Task: estimate the r²SCAN+SOC result for Ni₂AuIn₂ in P3m1, trigonal (4 GPa).
Answer: volume 16.3 Å³ per atom